Calculated properties

## S substituting for Al at the Σ3 (111)[1-10] symmetric tilt grain boundary in CsCl-type NiAl, one solute atom per 0.57 nm²
PBEsol results
remark: not checked against measurements
segregation energy from a substitutional site in bulk NiAl (negative if bound) (most stable site): -0.80 eV